First-principles data

Crystal	Symmetry	Method	Result
perovskite RhEuO₃	-	r2SCAN	electrons per atom (filled shells, Eu 5d) 1.1; band centre from the valence band top (filled shells, Eu 5d) -4.36 eV; electrons per atom (filled shells, Eu 4f) 6.3; band centre from the valence band top (filled shells, Eu 4f) -1.08 eV; electrons per atom (filled shells, Rh 4d) 7.2; band centre from the valence band top (filled shells, Rh 4d) -2.90 eV
Pb3SnCl8	C2	r²SCAN+rVV10	mean Bader charge (Pb) 1.36 e; mean Bader charge (Sn) 1.31 e; mean Bader charge (Cl) -0.67 e
MnCo₃Mg₂S₈	R3̄m, #166	r2SCAN	mean Bader basin volume (Mg) 6.3 Å³; mean Bader basin volume (Co) 9.5 Å³; mean Bader basin volume (Mn) 10.0 Å³; mean Bader basin volume (S) 23.8 Å³
Y₄ON₃	Pm3̄m, #221	r2SCAN	interband ε2 (0.5 eV) 17; interband ε2 (0.75 eV) 3.4; interband ε2 (1 eV) 1.3; interband ε2 (1.25 eV) 0.57; interband ε2 (1.5 eV) 0.48; interband ε2 (2 eV) 0.24
TiPt5P	P4/mmm	r2SCAN	elastic constant (C11) 318 GPa; elastic constant (C12) 230 GPa; elastic constant (C13) 183 GPa; elastic constant (C33) 335 GPa; elastic constant (C44) 58.8 GPa; elastic constant (C66) 122 GPa
Cu₃Mg₂Y₃	P6₃/mcm, #193	r2SCAN	states at the Fermi level 0.68 per eV per atom
PuPbKCl₆	P4₂nm, #102	r²SCAN+rVV10	energy of formation -2.1 eV/atom
Mn₂F₇	P1̄, #2	r²SCAN+U+rVV10	mean field temperature 55 K; Curie Weiss temperature 18 K; magnon bandwidth 13 meV; fastest magnon speed 0.93 km/s
FrSeO₂F	P2₁/m, #11	r2SCAN	electron density of states mass 4.3 m_e; effective density of conduction states at 300 K 2.2e+20 per cm³; distance to the next conduction band 0.03 eV; hole mass 5.3 m_e; hole density of states mass 4.9 m_e; effective density of valence states at 300 K 2.8e+20 per cm³
ZrBaTe₃	Pnma, #62	r²SCAN+rVV10 shifted to the HSE06 gap	calculated onset above band gap 0.03 eV; onset of direct absorption at 10 per μm 1.55 eV; direct absorption at 589 nm 28 per μm; efficiency of an ideal solar cell 0.5 μm thick by direct absorption 5.6 %
CoAgKBr₄	I4̄, #82	HSE06	calculated least direct gap 3.57 eV
Lu2Ta2O7Cl2	C2/m	HSE06	calculated least direct gap 4.64 eV; calculated band gap with spin-orbit coupling 4.51 eV; calculated least direct gap with spin-orbit coupling 4.60 eV
tetragonal thallium monoselenide	-	r²SCAN+rVV10	elastic constant (C11) 47.6 GPa; elastic constant (C12) 19.2 GPa; elastic constant (C13) 18.6 GPa; elastic constant (C33) 74.7 GPa; elastic constant (C44) 13.5 GPa; elastic constant (C66) 13.6 GPa
LaSb₃	Pm3̄m, #221	r²SCAN+rVV10	mean Bader charge (La) 1.49 e; mean Bader charge (Sb) -0.50 e
NiCo₃Zr₂	R3̄m, #166	r2SCAN	magnetisation 0.46 T; spin polarisation at Fermi level -4 %
Ga₂ZnCo₂	P4/mbm, #127	r2SCAN	mean Bader charge (Co) -0.33 e; mean Bader charge (Zn) 0.21 e; mean Bader charge (Ga) 0.22 e
Au₂Nb₂Ta	I4/mmm, #139	r2SCAN	bulk modulus 194 GPa
AgPd₃Ba₂Sb₄	P4̄m2, #115	r²SCAN+rVV10	states at Fermi level with spin-orbit coupling 0.43 per eV per atom
ZrHfGe	P6̄2m, #189	r2SCAN	unscreened plasma energy of free electrons 2.91 eV; least unscreened plasma energy over polarisations 1.90 eV; lowest plasmon 17.51 eV; sunlight absorbed by an opaque piece 47 %; daylight through a 10 nm film 20 %; width of hyperbolic range 0.00 eV
In₂Hf₈C₃N₃	P3̄m1, #164	r2SCAN	electrons per atom (filled shells, Hf 5d) 2.7; band centre from the Fermi level (filled shells, Hf 5d) -3.61 eV; electrons per atom (filled shells, In 5s) 1.1; band centre from the Fermi level (filled shells, In 5s) -5.78 eV; electrons per atom (filled shells, In 5p) 2.2; band centre from the Fermi level (filled shells, In 5p) -2.94 eV
C₂H₈Co₂O₈P₂	P2₁/c, #14	r²SCAN+rVV10	electrons per atom (filled shells, Co 3d) 7.2; band centre from the valence band top (filled shells, Co 3d) -2.00 eV; electrons per atom (filled shells, H 1s) 0.5; band centre from the valence band top (filled shells, H 1s) -6.98 eV; electrons per atom (filled shells, C 2p) 3.2; band centre from the valence band top (filled shells, C 2p) -5.74 eV
Mo₆WTa₂	C2/m, #12	r2SCAN	states at the Fermi level 0.46 per eV per atom
SnGaCo	I4/mmm, #139	r2SCAN	field gradient Vzz (Co) -2.53 ×10²¹ V/m²; field gradient's asymmetry (Co) 0.02; quadrupole coupling size (Co) 25.7 MHz; highest NQR line (Co) 5.51 MHz; field gradient Vzz (Ga) 11.1 ×10²¹ V/m²; field gradient's asymmetry (Ga) 0.90
WLi₂F₆	P4₂/mnm, #136	HSE06	calculated band gap 2.0 eV